Simulation summary

orthorhombic BaCaIr2Ge6 [Amm2] (at 12 gigapascals) was studied in r2SCAN meta-GGA, where its N(E) within ~0.2 eV of EF equals 0.331 states/eV per atom.

Within r2SCAN+SOC, orthorhombic V2Cu [Fmmm] (in the unit cell of V2Pd) (remark: without LO-TO splitting) is found to have a maximum zone-center phonon frequency (no LO-TO splitting) of 283 1/cm.

Within MACE-MPA-0 (machine-learned potential), tetragonal Li2SrTiO4 [I-42m] is found to have a bulk modulus K of 77 GPa.

Within SCAN0, monoclinic AuI [C2/m] is found to have a calculated Eg of 2.75 eV.

Within HISS, rhombohedral AlB4Sb5 [R3m] is found to have a volume per atom of 19.6 Å3/atom.

tetragonal LiAgB2Se4 [I-4] was studied in revTPSS, where its volume per atom equals 18.3 Å3/atom.

Within DFT (PBEsol), tetragonal Rb4SSe [P4/mmm] (remark: doubtful) is found to have a harmonic mean of the directional hole effective masses of 2.590 m₀.

rhombohedral YLiAu4 [R3m] was studied in r2SCAN meta-GGA, where its formation energy from the elements equals -0.63 eV/atom.